Relaxed structures from a DFT study of an O vacancy near the interface of SiO2 on Si(001)

They can include metastable forms and reference structures, such as a clean host or a free molecule. Learned potentials proposed many of the starting structures, and made any amorphous part.

A reaction's end (ClH7O85Si166), relaxed in r2SCAN:
259
Lattice="12.1738 0 0 0 12.1738 0 -0.3008 0.1299 29.8115" pbc="T T T"
O 0.972 8.313 0.001
O 5.97 6.063 0.1
Si 9.366 11.248 0.096
O 3.817 1.37 0.215
Si 2.466 8.941 0.399
Si 2.264 0.914 0.539
O 10.426 10.092 0.478
Si 4.474 5.553 0.624
Si 11.73 7.671 0.632
Si 7.122 10.556 0.623
Si 5.294 1.907 0.704
Si 11.915 3.9 0.738
Si 7.459 6.611 0.669
Si 9.566 3.279 0.898
O 9.874 0.308 0.997
Si 2.327 10.97 1.681
Si 3.522 7.334 1.828
Si 6.119 0.063 1.928
Si 7.207 8.58 1.934
Si 10.911 9.427 1.921
Si 1.12 2.421 1.954
Si 8.416 4.959 2.036
Si 12.104 5.861 1.986
Si 4.816 3.73 2.059
Si 9.664 1.383 2.217
Si 5.331 7.995 3.247
Si 0.522 10.4 3.168
Si 4.179 11.542 3.151
Si 2.925 3.125 3.319
Si 1.77 6.626 3.264
Si 9.046 9.077 3.332
Si 7.811 0.67 3.437
Si 6.641 4.27 3.405
Si 10.252 5.539 3.392
Si 11.586 1.762 3.451
Si 3.553 1.202 4.567
Si 5.997 6.16 4.649
Si 1.13 8.531 4.551
Si 4.755 9.785 4.638
Si 10.883 3.659 4.699
Si 2.37 4.9 4.729
Si 8.447 10.943 4.676
Si -0.041 12.091 4.729
Si 7.207 2.466 4.787
Si 9.657 7.327 4.766
Si 1.788 0.587 6.026
Si 5.339 1.812 6.028
Si 11.528 7.947 6.03
Si 2.935 9.133 5.985
Si 6.6 10.347 6.021
Si 9.069 3.05 6.082
Si 0.529 4.281 6.056
Si 4.208 5.506 6.05
Si 7.807 6.714 6.067
Si 10.268 11.534 6.054
Si 9.675 1.206 7.405
Si 1.153 2.429 7.382
Si 4.783 3.65 7.395
Si 8.435 4.878 7.422
Si -0.067 6.109 7.403
Si 3.571 7.328 7.394
Si 7.209 8.536 7.42
Si 10.884 9.733 7.428
Si 2.366 10.943 7.394
Si 5.992 12.172 7.39
Si 7.831 0.61 8.745
Si 11.502 1.828 8.755
Si 2.968 3.044 8.761
Si 6.609 4.242 8.771
Si 10.277 5.49 8.761
Si 1.759 6.69 8.767
Si 5.395 7.914 8.783
Si 9.049 9.118 8.784
Si 0.537 10.366 8.768
Si 4.181 11.547 8.765
Si 3.575 1.212 10.124
Si 7.242 2.426 10.131
Si 10.903 3.658 10.123
Si 2.376 4.858 10.137
Si 5.992 6.064 10.144
Si 9.643 7.275 10.145
Si 1.13 8.519 10.104
Si 4.796 9.741 10.138
Si 8.444 10.97 10.116
Si -0.067 12.197 10.132
Si 1.749 0.622 11.508
Si 5.413 1.807 11.48
Si 9.072 3.061 11.487
Si 0.57 4.227 11.502
Si 4.18 5.458 11.538
Si 7.822 6.645 11.518
Si 11.487 7.89 11.467
Si 2.954 9.108 11.457
Si 6.626 10.367 11.488
Si 10.269 11.593 11.474
Si -0.024 6.066 12.822
Si 7.202 8.511 12.808
Si 10.842 9.729 12.781
Si 2.338 10.922 12.797
Si 9.693 1.258 12.853
Si 1.18 2.429 12.937
Si 4.82 3.603 12.877
Si 8.45 4.828 12.926
Si 3.541 7.317 12.863
Si 6.026 12.188 12.875
Si 9.012 9.148 14.143
Si 0.503 10.267 14.119
Si 7.873 0.697 14.226
Si 10.362 5.464 14.188
Si 5.379 7.951 14.177
Si 4.149 11.523 14.155
Si 11.491 1.833 14.279
Si 3.056 2.977 14.308
Si 6.597 4.193 14.306
Si 1.751 6.657 14.26
Si 5.985 6.142 15.503
Si 9.743 7.346 15.451
Si 8.4 10.988 15.501
Si -0.115 12.054 15.49
Si 2.518 4.86 15.616
Si 1.048 8.485 15.586
Si 4.776 9.751 15.569
Si 3.593 1.072 15.652
Si 10.93 3.689 15.661
Si 7.183 2.368 15.792
Si 7.943 6.592 16.672
Si 2.83 9.321 16.835
Si 6.436 10.905 16.805
Si 10.311 11.241 16.834
Si 1.779 12.242 16.839
Si 8.91 3.568 16.935
Si 0.69 4.322 16.943
Si 5.55 1.035 17.016
Si 4.315 5.558 17.028
Si 11.3 8.24 16.987
O 8.271 5.064 17.16
O 2.334 10.79 17.355
O 10.76 9.752 17.469
O 0.444 5.781 17.622
H 4.807 4.335 17.733
O 7.856 7.644 17.923
H 10.081 12.11 18.018
O 1.26 0.74 18.229
O 1.045 3.328 18.184
O 3.065 8.403 18.18
O 6.871 10.165 18.216
O 9.32 3.201 18.479
Si 11.669 6.591 18.663
Si 4.142 7.282 18.668
Si 7.026 8.677 18.845
O 10.363 5.669 18.961
O 5.537 8.069 18.98
Si 1.583 2.082 19.053
H 11.294 10.036 19.099
Si 4.627 1.372 19.212
O 3.194 2.172 19.232
Si 9.742 4.312 19.601
O 4.405 12.045 19.835
O 0.346 6.791 20.023
O 3.717 6.659 20.111
O 5.593 2.218 20.201
O 7.856 8.843 20.223
Cl 11.799 10.251 20.286
O 0.79 2.004 20.459
O 10.888 3.61 20.472
O 8.469 4.741 20.471
H 2.173 11.093 20.543
O 6.099 5.773 20.77
O 7.956 1.503 21.038
O 10.531 1.026 21.062
Si 3.494 11.437 21.055
Si 11.533 2.304 21.154
O 8.717 11.201 21.151
H 1.805 8.866 21.306
Si 4.711 6.375 21.366
Si 6.537 2.095 21.509
Si 7.29 4.994 21.525
Si 8.103 9.755 21.545
Si 9.095 0.521 21.625
Si 0.484 7.095 21.607
O 4.15 10.11 21.701
O 1.69 8.126 21.908
O 6.756 3.578 22.11
O 11.206 7.616 22.078
O 3.36 0.39 22.208
O 5.066 7.723 22.176
O 4.058 5.239 22.302
O 6.674 9.894 22.274
O 0.821 5.768 22.49
O 5.861 1.146 22.646
O 9.127 9.078 22.576
Si 5.213 9.277 22.579
O 11.75 2.702 22.705
O 7.746 5.907 22.785
O 9.045 0.651 23.242
Si 4.338 1.173 23.223
O 3.864 2.709 23.2
O 9.916 4.605 23.196
Si 10.329 8.26 23.251
Si 3.88 4.266 23.572
Si 10.988 3.576 23.833
Si 8.918 5.686 23.879
Si 1.079 5.41 24.05
O 2.448 4.596 24.227
O 9.691 7.073 24.162
O 11.262 9.181 24.211
O 4.985 9.437 24.184
O 11.301 0.271 24.445
Si 9.864 0.996 24.584
O -0.092 4.447 24.638
O 4.254 0.466 24.686
O 5.043 4.521 24.678
O 10.144 2.577 24.783
O 1.133 6.762 24.924
O 1.702 12.012 24.956
O 4.8 7.061 25.127
O 8.355 5.107 25.269
Si 5.434 8.514 25.442
O 7.061 8.499 25.599
Si 0.222 12.18 25.592
Si 3.09 0.116 25.759
Si 11.174 9.402 25.823
O 9.068 0.475 25.872
Si 4.942 5.628 25.854
O 9.585 9.442 26.104
O -0.249 10.775 26.285
Si 1.119 7.399 26.408
O 2.267 8.539 26.475
O 0.314 1.333 26.56
O 11.868 8.156 26.609
Si 8.068 9.274 26.614
O 2.911 1.407 26.731
Si 7.731 5.082 26.75
O 3.31 11.018 26.73
O 3.674 5.243 26.755
O 6.266 5.761 26.76
O 7.457 10.767 26.794
O 4.821 8.987 26.871
O 7.439 3.563 27.198
Si 3.323 9.487 27.244
Si 8.288 12.107 27.16
Si 1.556 1.935 27.456
O 1.369 6.207 27.499
O 1.74 3.556 27.614
O 7.278 1.04 27.747
Si 2.459 5.019 27.782
O 8.725 5.884 27.754
O 8.162 8.482 28.021
O 9.328 11.726 28.342
Si 7.284 2.514 28.406
Si 8.731 7.159 28.786
O 3.015 9.375 28.834
O 1.271 1.212 28.882
H -0.158 4.267 29.14
O 5.895 2.595 29.25
H 6.027 10.466 29.197
O 8.564 2.793 29.347
O 3.128 5.197 29.255
O 10.262 7.423 29.321

A reaction's end (ClH7O85Si166), relaxed in r2SCAN:
259
Lattice="12.1738 0 0 0 12.1738 0 -0.3008 0.1299 29.8115" pbc="T T T"
O 0.972 8.312 0
O 5.973 6.062 0.1
Si 9.363 11.244 0.095
O 3.819 1.372 0.208
Si 2.466 8.939 0.399
Si 2.267 0.914 0.538
O 10.428 10.093 0.479
Si 4.476 5.551 0.626
Si 11.729 7.67 0.632
Si 7.121 10.552 0.625
Si 5.296 1.909 0.696
Si 11.916 3.899 0.738
Si 7.459 6.608 0.675
Si 9.567 3.279 0.896
O 9.869 0.311 0.987
Si 2.329 10.969 1.68
Si 3.523 7.332 1.828
Si 6.12 0.064 1.924
Si 7.208 8.578 1.937
Si 10.913 9.426 1.921
Si 1.122 2.42 1.953
Si 8.417 4.956 2.038
Si 12.105 5.86 1.985
Si 4.819 3.728 2.058
Si 9.665 1.382 2.213
Si 4.181 11.541 3.149
Si 5.332 7.992 3.248
Si 0.524 10.398 3.168
Si 2.928 3.122 3.319
Si 1.771 6.624 3.264
Si 9.048 9.075 3.333
Si 7.813 0.668 3.435
Si 11.587 1.759 3.448
Si 6.643 4.266 3.406
Si 10.254 5.536 3.393
Si 3.555 1.199 4.567
Si 5.998 6.157 4.649
Si 1.132 8.529 4.551
Si 4.757 9.784 4.637
Si 10.885 3.655 4.697
Si 2.372 4.897 4.728
Si 8.449 10.941 4.675
Si -0.04 12.089 4.728
Si 7.21 2.462 4.787
Si 9.659 7.324 4.767
Si 1.79 0.583 6.026
Si 5.342 1.808 6.028
Si 11.531 7.944 6.03
Si 2.937 9.13 5.985
Si 6.602 10.343 6.02
Si 9.072 3.046 6.082
Si 0.531 4.277 6.055
Si 4.21 5.502 6.051
Si 7.809 6.71 6.068
Si 10.27 11.53 6.053
Si 9.678 1.202 7.405
Si 1.155 2.425 7.381
Si 4.786 3.647 7.394
Si 8.438 4.874 7.422
Si -0.064 6.105 7.402
Si 3.573 7.325 7.394
Si 7.212 8.533 7.42
Si 10.887 9.73 7.428
Si 2.367 10.94 7.394
Si 5.994 12.167 7.39
Si 7.833 0.604 8.744
Si 11.505 1.822 8.754
Si 2.971 3.039 8.76
Si 6.613 4.238 8.771
Si 10.28 5.486 8.761
Si 1.762 6.686 8.767
Si 5.397 7.91 8.783
Si 9.051 9.114 8.784
Si 0.54 10.362 8.769
Si 4.184 11.542 8.765
Si 3.576 1.208 10.123
Si 7.245 2.42 10.128
Si 10.907 3.653 10.121
Si 2.38 4.853 10.137
Si 5.996 6.059 10.143
Si 9.647 7.271 10.144
Si 1.133 8.516 10.105
Si 4.799 9.736 10.139
Si 8.446 10.966 10.117
Si -0.065 12.192 10.133
Si 1.752 0.617 11.509
Si 5.415 1.803 11.476
Si 9.076 3.053 11.482
Si 0.574 4.221 11.501
Si 4.184 5.453 11.537
Si 7.826 6.642 11.518
Si 11.49 7.887 11.469
Si 2.957 9.104 11.459
Si 6.629 10.362 11.489
Si 10.272 11.587 11.477
Si -0.02 6.06 12.819
Si 7.211 8.508 12.81
Si 10.844 9.724 12.787
Si 2.339 10.917 12.801
Si 9.697 1.253 12.854
Si 1.182 2.422 12.938
Si 4.824 3.598 12.875
Si 8.453 4.818 12.918
Si 3.546 7.312 12.863
Si 6.026 12.185 12.873
Si 0.504 10.265 14.126
Si 7.872 0.694 14.22
Si 10.363 5.451 14.178
Si 5.387 7.947 14.175
Si 9.017 9.143 14.152
Si 4.152 11.52 14.157
Si 11.496 1.823 14.284
Si 3.06 2.97 14.306
Si 6.603 4.188 14.303
Si 1.755 6.653 14.258
Si 9.754 7.327 15.444
Si 5.996 6.137 15.5
Si 8.408 10.996 15.5
Si -0.121 12.046 15.505
Si 2.523 4.855 15.611
Si 1.049 8.477 15.585
Si 4.784 9.746 15.567
Si 3.594 1.068 15.656
Si 10.937 3.685 15.657
Si 7.19 2.364 15.789
Si 7.955 6.584 16.67
Si 2.836 9.312 16.827
Si 6.445 10.9 16.8
Si 1.78 12.23 16.843
Si 8.92 3.562 16.934
Si 0.7 4.311 16.942
Si 10.309 11.222 16.857
Si 5.558 1.032 17.012
Si 4.324 5.55 17.019
Si 11.298 8.238 16.984
O 8.279 5.056 17.168
O 10.708 9.716 17.4
O 2.348 10.781 17.351
O 0.472 5.76 17.646
H 4.814 4.328 17.728
O 7.867 7.633 17.925
H 10.078 12.092 18.039
O 1.269 0.708 18.249
O 1.054 3.297 18.168
O 3.074 8.396 18.174
O 6.881 10.158 18.212
O 9.338 3.196 18.478
Si 11.681 6.592 18.652
Si 4.152 7.275 18.655
Si 7.035 8.67 18.839
O 10.379 5.669 18.97
O 5.546 8.061 18.977
Si 1.591 2.063 19.053
Si 4.647 1.376 19.21
O 3.201 2.154 19.239
Si 9.754 4.309 19.598
O 4.457 12.049 19.847
O 0.348 6.815 20.023
O 3.724 6.652 20.099
O 5.598 2.24 20.201
O 7.856 8.835 20.227
Cl 11.904 10.341 20.244
O 0.793 1.998 20.46
O 10.895 3.61 20.48
O 8.476 4.74 20.464
H 2.209 11.106 20.498
O 6.103 5.768 20.77
H 11.274 9.356 20.787
O 7.948 1.489 21.038
Si 3.516 11.441 21.042
O 10.529 1.027 21.059
O 8.732 11.19 21.146
Si 11.537 2.3 21.155
Si 4.713 6.372 21.357
H 1.905 8.842 21.369
Si 6.538 2.101 21.51
Si 7.301 4.994 21.519
Si 8.093 9.756 21.542
Si 9.096 0.515 21.619
Si 0.507 7.11 21.602
O 4.14 10.102 21.7
O 1.763 8.07 21.922
O 11.254 7.781 22.016
O 6.774 3.58 22.116
O 3.36 0.386 22.201
O 5.071 7.719 22.17
O 4.05 5.238 22.288
O 6.667 9.901 22.271
O 0.726 5.786 22.514
O 5.852 1.161 22.649
O 9.124 9.084 22.58
Si 5.209 9.272 22.575
O 11.756 2.687 22.71
O 7.762 5.916 22.774
O 9.044 0.634 23.236
Si 4.327 1.178 23.219
O 3.837 2.71 23.195
O 9.908 4.572 23.185
Si 10.345 8.289 23.25
Si 3.859 4.269 23.559
Si 10.982 3.554 23.836
Si 8.934 5.677 23.861
Si 1.043 5.414 24.062
O 9.761 7.044 24.106
O 2.423 4.613 24.2
O 11.261 9.196 24.231
O 4.984 9.432 24.18
O 11.297 0.257 24.45
Si 9.857 0.978 24.582
O 4.243 0.469 24.682
O -0.112 4.434 24.652
O 5.02 4.516 24.668
O 10.135 2.559 24.784
O 1.107 6.761 24.939
O 1.694 12.002 24.965
O 4.796 7.056 25.119
O 8.37 5.135 25.264
Si 5.429 8.508 25.439
O 7.057 8.493 25.6
Si 0.215 12.179 25.602
Si 3.086 0.114 25.76
Si 4.932 5.623 25.846
Si 11.165 9.408 25.846
O 9.056 0.456 25.866
O 9.574 9.433 26.109
O -0.262 10.781 26.309
Si 1.11 7.402 26.423
O 2.26 8.541 26.474
O 0.309 1.338 26.56
O 11.86 8.161 26.627
Si 8.056 9.271 26.623
O 2.906 1.407 26.73
Si 7.734 5.086 26.742
O 3.662 5.245 26.747
O 6.261 5.748 26.745
O 3.315 11.017 26.729
O 7.443 10.762 26.798
O 4.816 8.979 26.867
O 7.452 3.562 27.183
Si 3.321 9.486 27.244
Si 8.279 12.101 27.161
Si 1.553 1.937 27.457
O 1.366 6.21 27.51
O 1.737 3.557 27.613
O 7.278 1.042 27.744
Si 2.457 5.02 27.785
O 8.718 5.889 27.752
O 8.151 8.482 28.03
O 9.322 11.717 28.338
Si 7.287 2.518 28.399
Si 8.728 7.159 28.792
O 3.014 9.373 28.832
O 1.27 1.211 28.881
H -0.158 4.266 29.14
O 5.896 2.6 29.241
H 6.027 10.461 29.198
O 8.565 2.8 29.342
O 3.134 5.194 29.253
O 10.261 7.425 29.32

A reaction's end (ClH7O85Si166), relaxed in r2SCAN:
259
Lattice="12.1738 0 0 0 12.1738 0 -0.3008 0.1299 29.8115" pbc="T T T"
O 5.984 6.065 0.1
Si 9.369 11.247 0.125
O 3.82 1.392 0.214
Si 2.464 8.95 0.399
Si 2.27 0.924 0.54
O 10.43 10.084 0.477
Si 4.497 5.547 0.637
Si 11.73 7.673 0.622
Si 7.124 10.568 0.634
Si 5.295 1.928 0.704
Si 11.919 3.908 0.727
Si 7.473 6.611 0.664
Si 9.572 3.283 0.893
O 9.897 0.298 1.027
Si 2.333 10.983 1.679
Si 3.528 7.341 1.815
Si 6.124 0.085 1.926
Si 1.127 2.437 1.947
Si 7.217 8.586 1.925
Si 10.919 9.428 1.922
Si 8.426 4.966 2.033
Si 12.112 5.869 1.975
Si 4.831 3.74 2.079
Si 9.675 1.398 2.223
Si 4.183 11.567 3.146
Si 5.336 8.016 3.232
Si 0.524 10.421 3.161
Si 2.926 3.147 3.317
Si 1.774 6.647 3.253
Si 9.049 9.1 3.327
Si 7.815 0.698 3.435
Si 6.655 4.292 3.411
Si 10.259 5.562 3.381
Si 11.595 1.791 3.451
Si 1.139 8.557 4.539
Si 3.555 1.228 4.563
Si 6.005 6.192 4.636
Si 4.766 9.812 4.625
Si 10.888 3.69 4.69
Si 2.373 4.928 4.72
Si 8.455 10.971 4.667
Si -0.036 12.116 4.723
Si 7.217 2.492 4.789
Si 9.666 7.353 4.754
Si 1.792 0.617 6.021
Si 5.342 1.849 6.019
Si 0.529 4.32 6.044
Si 4.213 5.545 6.031
Si 11.534 7.985 6.014
Si 2.943 9.168 5.97
Si 6.608 10.382 6.008
Si 10.272 11.569 6.047
Si 9.077 3.085 6.076
Si 7.814 6.75 6.052
Si 5.999 0.038 7.376
Si 9.678 1.243 7.398
Si 1.15 2.468 7.363
Si 4.791 3.698 7.373
Si 8.444 4.919 7.405
Si -0.063 6.152 7.386
Si 3.58 7.368 7.375
Si 7.222 8.574 7.403
Si 10.894 9.769 7.417
Si 2.373 10.975 7.386
Si 7.83 0.66 8.737
Si 11.503 1.871 8.743
Si 2.964 3.108 8.722
Si 6.617 4.294 8.75
Si 10.282 5.54 8.744
Si 1.761 6.747 8.742
Si 4.191 11.589 8.749
Si 5.407 7.952 8.758
Si 9.057 9.161 8.77
Si 0.543 10.408 8.763
Si -0.066 0.07 10.122
Si 3.572 1.281 10.066
Si 7.242 2.489 10.116
Si 10.909 3.712 10.102
Si 2.379 4.923 10.102
Si 6.012 6.114 10.128
Si 9.652 7.321 10.134
Si 1.135 8.562 10.1
Si 4.816 9.776 10.113
Si 8.449 11.016 10.096
Si 5.384 1.885 11.432
Si 2.973 9.162 11.43
Si 1.764 0.711 11.461
Si 9.078 3.129 11.468
Si 0.576 4.303 11.469
Si 4.184 5.522 11.496
Si 7.837 6.698 11.516
Si 11.486 7.937 11.467
Si 6.641 10.399 11.47
Si 10.263 11.641 11.462
Si 2.373 11.014 12.722
Si 5.996 0.075 12.783
Si 9.689 1.321 12.822
Si 4.785 3.676 12.845
Si -0.032 6.111 12.826
Si 3.574 7.374 12.834
Si 7.246 8.562 12.825
Si 10.835 9.778 12.775
Si 1.19 2.517 12.895
Si 8.467 4.887 12.931
Si 0.534 10.398 14.013
Si 7.806 0.771 14.114
Si 4.163 11.598 14.109
Si 11.502 1.933 14.22
Si 10.377 5.503 14.241
Si 1.772 6.732 14.212
Si 5.407 8.003 14.171
Si 9.048 9.186 14.204
Si 3.029 3.077 14.312
Si 6.571 4.249 14.25
Si 1.172 8.648 15.434
Si 8.359 11.12 15.413
Si -0.075 12.177 15.393
Si 6.018 6.179 15.486
Si 4.823 9.838 15.527
Si 3.601 1.142 15.607
Si 2.474 4.973 15.642
Si 9.827 7.378 15.562
Si 7.098 2.397 15.691
Si 10.911 3.69 15.704
Si 7.988 6.544 16.688
Si 10.27 11.5 16.668
Si 1.793 0.161 16.778
Si 11.474 8.607 16.832
Si 2.896 9.434 16.796
Si 6.471 10.948 16.796
Si 8.813 3.47 16.892
Si 5.525 1.064 17.008
Si 0.626 4.46 16.99
Si 4.335 5.596 17.008
O 10.58 9.942 17.076
O 8.285 5.007 17.18
O 2.364 10.893 17.323
O 0.194 5.93 17.62
H 4.793 4.356 17.706
H 10.086 0.153 17.89
O 7.846 7.579 17.937
O 1.246 0.898 18.124
O 3.178 8.475 18.104
O 1.109 3.515 18.247
O 6.921 10.132 18.169
O 8.903 2.826 18.411
Si 4.184 7.316 18.64
Cl 0.23 8.72 18.731
O 10.523 4.723 18.794
Si 7.056 8.656 18.832
Si 11.387 6.075 18.931
H 10.372 7.124 18.893
Si 1.565 2.181 19.043
O 5.567 8.068 19.027
Si 4.588 1.351 19.219
O 3.176 2.202 19.302
Si 9.493 3.789 19.584
O 4.308 12.015 19.793
O 3.705 6.7 20.098
O 5.647 2.096 20.2
O 7.873 8.758 20.218
O 8.361 4.652 20.334
O 0.105 6.021 20.266
O 0.687 2.006 20.399
H 2.106 11.016 20.578
O 10.385 3.039 20.658
O 6.04 5.691 20.809
H 2.324 7.64 20.903
Si 3.442 11.384 21.04
O 8.037 1.398 21.104
O 8.684 11.075 21.137
Si 11.485 2.044 21.247
O 10.665 0.633 21.299
Si 4.669 6.331 21.381
Si 6.585 1.982 21.515
Si 7.272 4.902 21.491
O 1.625 7.858 21.534
Si 0.418 6.797 21.644
Si 8.104 9.633 21.558
Si 9.113 0.337 21.705
O 4.177 10.089 21.672
O 6.782 3.481 22.099
O 11.277 7.611 22.089
O 3.343 0.35 22.192
O 5 7.672 22.204
O 3.948 5.218 22.303
O 6.685 9.758 22.303
O 5.869 1.051 22.643
O 9.16 8.997 22.58
Si 5.189 9.232 22.581
O 11.803 2.609 22.731
O 0.73 5.61 22.694
O 7.815 5.815 22.717
Si 4.338 1.122 23.199
O 3.906 2.672 23.16
O 10.004 4.563 23.198
O 8.963 0.433 23.317
Si 10.37 8.203 23.267
Si 3.855 4.217 23.575
Si 11 3.468 23.85
Si 8.959 5.615 23.849
Si 1.051 5.251 24.221
O 9.722 7.004 24.153
O 4.949 9.418 24.182
O 2.445 4.464 24.309
O 11.282 9.119 24.25
O 11.266 0.213 24.481
Si 9.809 0.896 24.605
O 4.233 0.436 24.671
O 10.045 2.489 24.705
O 5.033 4.515 24.654
O -0.101 4.247 24.78
O 1.676 11.993 24.951
O 1.11 6.616 25.067
O 4.797 7.047 25.127
O 8.357 5.058 25.234
Si 5.42 8.504 25.441
O 7.048 8.501 25.589
Si 0.205 12.147 25.613
Si 3.07 12.268 25.745
Si 4.936 5.61 25.845
O 9.044 0.453 25.932
Si 11.173 9.365 25.857
O 9.578 9.429 26.108
O -0.242 10.737 26.315
Si 1.105 7.356 26.501
O 2.25 8.502 26.497
O 0.303 1.31 26.569
Si 8.058 9.259 26.616
O 2.901 1.386 26.718
Si 7.742 5.051 26.722
O 6.274 5.724 26.734
O 11.854 8.123 26.665
O 3.286 10.994 26.711
O 3.667 5.245 26.758
O 7.438 10.743 26.829
O 4.807 8.972 26.869
O 7.456 3.533 27.183
Si 3.309 9.47 27.243
Si 8.256 12.086 27.208
Si 1.553 1.92 27.452
O 1.749 3.541 27.613
O 1.386 6.201 27.624
O 8.731 5.865 27.724
O 7.245 1.019 27.79
Si 2.479 4.995 27.816
O 8.153 8.452 28.012
Si 7.279 2.51 28.412
O 9.316 11.723 28.372
Si 8.737 7.134 28.771
O 3.012 9.382 28.834
O 1.276 1.204 28.882
H -0.156 4.276 29.13
H 6.04 10.488 29.199
O 5.89 2.63 29.251
O 3.176 5.133 29.275
O 10.265 7.414 29.309
O 8.562 2.789 29.351
O 0.667 8.459 29.807
